We ran DFT (r2SCAN) on YInSSe in R3m and found that its lowest optical phonon frequency at Γ (imaginary shown as negative) is 45.82 cm^-1.
We ran DFT-PBEsol on tetragonal LaHf$_{2}$NbO$_{8}$ in I$\bar{4}$, tetragonal (remark: doubtful: the cell is unstable against strain in DFT) and found that its C11 is 275.7 GPa, its C12 is 103.1 GPa, its C13 is 104.9 GPa, its C33 is 238.7 GPa and its C44 is 22.64 GPa.
We ran rMS-RPBEl on tetragonal NbRuSi in P4/nmm, tetragonal and found that its DOS near E$_{F}$ (about ±0.2 eV) is 0.713 states/eV per atom.
We ran MS-B86bl on trigonal HfSnS$_{2}$Te$_{2}$ in P3m1, trigonal (remark: doubtful: it includes the strain energy of another functional's geometry) and found that its E$_{f}$ is -0.6 eV atom⁻¹.
We ran rVV10 on monoclinic In$_{3}$Ga$_{3}$SSe$_{5}$ in Cm, monoclinic ((001) in-plane biaxial strain of +1%) and found that its volume is 28 Å³/atom.
We ran DFT (r2SCAN) on rhombohedral Ba$_{2}$AgP in R$\bar{3}$m, rhombohedral and found that its CBM effective mass is 0.34 mₑ.
When tetragonal Ta$_{2}$Cu$_{2}$In in I4/mmm, tetragonal is calculated with DFT (r2SCAN), the crystallographic density D$_{x}$ is 12.03 g/cc, the average nearest-neighbor distance ⟨d$_{NN}$⟩ is 2.758 Å, the unit-cell parameter a is 3.312 Å, the c is 15.19 Å and the average distance from the Cu site to its 13 nearest neighbors is 2.963 Å.
We ran DFT-PBEsol on monoclinic MgLa$_{2}$HfO$_{6}$ in C2/m, monoclinic and found that its E$_{f}$ is -3.4 eV atom⁻¹.
When orthorhombic CsNbS$_{3}$ in Amm2, orthorhombic is calculated with optB88-vdW (remark: doubtful: it includes the strain energy of another functional's geometry), the E$_{f}$ is -1.3 eV atom⁻¹.
When monoclinic BiSbV$_{2}$O$_{8}$ in P2, monoclinic ((100) in-plane biaxial strain of +3%) is calculated with DFT-PBEsol, the volume is 17 Å³/atom.
We ran rSCAN on rhombohedral HfTeH$_{2}$ in R$\bar{3}$m, rhombohedral and found that its calculated direct band gap is 0.629 eV.
We ran PET-OMat-S (machine-learned potential) on rhombohedral GeSiC$_{2}$ in R3m, rhombohedral (strained +3.6% in shear between [1$\bar{1}$00] and [0001]) and found that its strain energy is 5.076 meV per atom and its tangential stress is 3.836 GPa.
When tetragonal W$_{2}$GaSi$_{3}$ in P4mm, tetragonal is calculated with PET-OMat-S (machine-learned potential), the E$_{f}$ is -0.2 eV atom⁻¹.
We ran DFT (r2SCAN) on cubic Ti$_{2}$MoAu in Fm$\bar{3}$m, cubic and found that its volume is 16 Å³/atom.
When orthorhombic Ni$_{3}$S in Cmcm, orthorhombic ((001) in-plane biaxial strain of +4.5%) is calculated with DFT (r2SCAN), the unit-cell parameter a is 6.966 Å, the cell parameter along the b axis is 5.162 Å, the c is 5.178 Å, the crystallographic density D$_{x}$ is 7.424 g/cc, the average nearest-neighbor distance ⟨d$_{NN}$⟩ is 2.172 Å and the smallest first-neighbour distance of nickel is 2.122 Å.
We ran hybrid DFT (HSE06) on cubic ScNi$_{2}$In in Fm$\bar{3}$m, cubic and found that its volume is 15 Å³/atom.
We ran SevenNet-0 (machine-learned potential) on tetragonal ScRhNi$_{2}$ in P4/mmm, tetragonal and found that its lowest optical phonon frequency at Γ (imaginary shown as negative) is 119.9 cm^-1.
When cubic Cu$_{2}$In in Fd$\bar{3}$m, cubic is calculated with HISS (remark: without LO-TO splitting), the highest-frequency Γ mode without LO–TO splitting is 286 cm^-1.
When monoclinic Y$_{3}$Sc$_{2}$GaN$_{6}$ in C2/m, monoclinic (in the unit cell of Y$_{3}$Sc$_{2}$InN$_{6}$) is calculated with DD-PBE0, the calculated direct band gap is 1.281 eV.
When monoclinic AgP$_{2}$ in P2$_{1}$/c, monoclinic ((100) in-plane biaxial strain of +1%) is calculated with rev-vdW-DF2, the calculated electronic band gap is 0.7 eV.
We ran DFT (r2SCAN) on tetragonal LiZn$_{2}$GaCd in I$\bar{4}$m2, tetragonal and found that its crystallographic density D$_{x}$ is 5.460 g/cc, its average nearest-neighbor distance ⟨d$_{NN}$⟩ is 2.640 Å, its unit-cell parameter a is 4.110 Å, its c is 11.52 Å and its average distance from the Cd site to its 8 nearest neighbors is 2.785 Å.
We ran hybrid DFT (HSE06) on tetragonal Fe$_{2}$CoPtNi$_{2}$ in P4mm, tetragonal ((110) in-plane biaxial strain of -1.6%) (remark: doubtful: it relaxed to a cell whose proportions differ from the given one's by over 8%) and found that its volume is 13 Å³/atom.
We ran DFT (r2SCAN) on orthorhombic ScSi in Pnma, orthorhombic (remark: without LO-TO splitting) and found that its highest-frequency Γ mode without LO–TO splitting is 399 cm^-1.
We ran DFT (r2SCAN) on orthorhombic PdSi$_{2}$ in Pnnm, orthorhombic and found that its E$_{f}$ is -0.2 eV atom⁻¹.